{"compound": "an adlayer of EtCp on Ru(10-15)", "system": "1.69 nm² cell", "method": "r²SCAN+rVV10//rev-vdW-DF2", "remark": "not checked against measurements", "E_f per adsorbate at 0.6 nm⁻² (average, referenced to CH4(g) and H2(g)) [eV]": 4.96, "E_f per adsorbate at 1.2 nm⁻² (average, referenced to CH4(g) and H2(g)) [eV]": 4.96, "E_f per adsorbate at 1.8 nm⁻² (average, referenced to CH4(g) and H2(g)) [eV]": 5.01, "E_f per adsorbate at 2.4 nm⁻² (average, referenced to CH4(g) and H2(g)) [eV]": 5.04, "E_f per adsorbate at 3.0 nm⁻² (average, referenced to CH4(g) and H2(g)) [eV]": 5.59, "E_f per adsorbate at 4.1 nm⁻² (average, referenced to CH4(g) and H2(g)) [eV]": 6.36}